{"formula": "divanadium trisulfide (V2S3)", "sg": "R-3c", "case": "at 2 GPa", "xc": "GAM", "density of states within about 0.2 eV of the Fermi level [states/eV per atom]": 0.873}
{"formula": "CuNb", "sg": "Cmcm", "case": "lattice parameters set to NbIr values", "xc": "r2SCAN meta-GGA", "density of states within about 0.2 eV of the Fermi level [states/eV per atom]": 0.946, "mean Fermi velocity [10⁵ m/s]": 2.749, "Drude plasma energy (mean over directions) [eV]": 3.695, "resistivity times mean free path, ρλ (mean over directions) [10⁻¹⁶ Ω m²]": 12.51}
{"formula": "Mg3Y2Lu", "sg": "P4/mmm", "xc": "MACE-MPA-0 (machine-learned potential)", "lowest optical phonon at the zone centre (negative if imaginary) [cm⁻¹]": 66.58}
{"formula": "elpasolite InNaRb2F6", "xc": "evGW0@r2SCAN", "theoretical band gap [eV]": 9.97}